Computed values

With HSE, we obtain for Sb on La's site in hexagonal La2O3 (P-3m1) (net spin 1 μB at charge -1 and 0 μB at charge -2, in a metastable form at charge -2) (remark: one charge is never the lowest (negative U); the host also self-traps holes; such energies were too low in their lab check) a vertical optical emission energy, defect to valence band, charge -2 before capture of 2.54 eV and a vertical absorption energy for exciting a valence band electron to the defect at charge -1 of 5.01 eV. Calculations on diffusion of the pair of substitutional Cu and a vacancy on Si sites in bulk MnP-type NiSi with RPBE (remark: not checked against measurements) yield an energy barrier for migration of 1.03 eV. Calculations on the gas-phase formation of TaClF₄ and SiF(CH₃)₃ from TaF₅ and SiCl(CH₃)₃ via ligand exchange with ωB97M-V//ωB97X-D3(BJ) yield an Eckart tunneling correction factor for the highest transition state at 100 °C of 1, an Eckart tunneling correction factor for the highest transition state at 200 °C of 1, an Eckart tunneling correction factor for the highest transition state at 300 °C of 1 and an Eckart tunneling correction factor for the highest transition state at 400 °C of 1. With GGA-PBEsol, we obtain for Mn/Mo(110) (single adatom, 3% biaxial tensile strain) (remark: the same calculation in r2SCAN+rVV10 missed its lab check on metal adatoms) an adatom adsorption energy, E_ads = E(slab+atom) − E(slab) − E(atom) of -3.714 eV.